First-principles data

Compound & Case & Method & Remark & Reaction energy before product desorption, relative to the separated reactants [eV] \\
\hline
OH-terminated amorphous SiO$_{2}$ (4.1 OH nm⁻²) & reaction O-H* + RuCpEt(CO)2 → O-RuEt(CO)2* + CpH (RuCpEt(CO)2 = dicarbonyl(cyclopentadienyl)(ethyl)ruthenium) at a full inhibitor layer of bis(dimethylamino)dimethylsilane (bound by SiMe2(NMe2)2 + H* → SiC4H12N* + C2H7N; 2.1 per nm²), simulation cell cross-section 1.45 nm² & optB88-vdW//r2SCAN+rVV10 & not checked against measurements; one patch of a glass that a learned potential made; the slab has a lower form & 1.28 \\